Computed values

[r2SCAN+rVV10 with HSE06 band edges] hexagonal Tb(0001)/orthorhombic CrSBr(001) Schottky contact (remark: this method failed a lab check: a barrier's change between two metals on one substrate; 4f levels left out): Schottky barrier height for electrons = 0.34 eV, Schottky barrier height for holes = 1.39 eV
[r2SCAN+rVV10] cubic Fe(110) on a cubic Sc₂O₃(110) substrate: shortest interfacial contact distance = 1.94 Å, interface dipole potential = 2.23 eV
[r2SCAN] crystalline Zr₃TiN₄/a-ZrO₂ interface, with 2 interfacial O atoms per nm² (remark: a learned potential made the glass): vacuum work function of the separated metal slab = 4.643 eV, work of separation with slabs frozen at the interface geometry = 4.451 J m-2
[r2SCAN+rVV10] rhombohedral Bi₄Se₃(0001) on an orthorhombic Ca₂SnO₄(010) substrate: shortest interfacial contact distance = 2.36 Å, interface dipole potential = 1.28 eV
[r2SCAN+rVV10] orthorhombic Ni₂Si(001) on a tetragonal LaCuOSe(100) substrate (remark: this method failed a lab check: work of separation): separation work = 1.61 J m-2
[r2SCAN+rVV10] HfO₂(010) (Pbca) on a cubic Fe(110) substrate (remark: an idealized interface; this method failed its lab check): clamped-ion inverse interface capacitance = -1.7 m²/F, EOT increase with ions held fixed = -0.6 Å
[r2SCAN with HSE06 band edges] Ca₂N/Cd₂SeTe(001) Schottky contact (remark: this method failed its lab check): Schottky barrier height for electrons = 0.02 eV, Schottky barrier height for holes = 1.08 eV
[HSE06 + SOC] Al0.75Ga0.25P/GaP on GaP(001): CBO (GaP − Al₀.₇₅Ga₀.₂₅P) = 0.454 eV, VBO (Al₀.₇₅Ga₀.₂₅P − GaP) = -0.442 eV, theoretical Eg(Al₀.₇₅Ga₀.₂₅P) = 2.206 eV, theoretical Eg(GaP) = 2.218 eV
[r2SCAN+rVV10 with HSE06 band edges] cubic CaF₂(111) grown on rhombohedral YOF(0001): VBO (CaF₂ − YOF) = -2.80 eV, CBO (CaF₂ − YOF) = 0.03 eV
[r2SCAN+rVV10] Si-terminated FeSi-type CoSi(111) with a Cu₃Au(111) overlayer: ideal work of separation (W_sep) = 2.94 J m-2, min(W_sep, 2γ_metal) = 2.94 J m-2, contact angle (CA) = 36 degrees, interlayer distance at the interface = 1.26 Å
[r2SCAN+rVV10 with HSE06 band edges] cubic RuSi(110) grown on cubic Ca₃PN(110): VBO (RuSi − Ca₃PN) = 0.24 eV, CBO (RuSi − Ca₃PN) = -0.69 eV
[r2SCAN+rVV10] monoclinic ScAl₃N₄(010) on a hexagonal Ru(101̄1) substrate (remark: an idealized interface; this method failed its lab check): inverse interfacial capacitance density in the static limit = -1.1 m²/F, added EOT (electronic + ionic response) = -0.4 Å
[r2SCAN] crystalline AlTa/a-HfO₂ interface, with 2 interfacial O atoms per nm² (remark: a learned potential made the glass): vacuum work function of the separated metal slab = 4.365 eV, work of separation with slabs frozen at the interface geometry = 2.928 J m-2
[r2SCAN+rVV10] HfO₂(100) (polar orthorhombic hafnia type) with a Sn(100) overlayer (remark: this method failed a lab check: a work of adhesion's change between two substrates): ideal work of separation (W_sep) = 0.41 J m-2, min(W_sep, 2γ_metal) = 0.41 J m-2, contact angle (CA) = 108 degrees
[r2SCAN] Be/InAs(001) Schottky contact: areal energy density of the interface = 1.49 J m-2
[dielectric-dependent PBE0] amorphous Sr0.6B0.4O0.73N0.31 on GaSb (remark: a learned potential made the glass; this method failed its lab check): theoretical band-gap energy of the gate insulator = 4.892 eV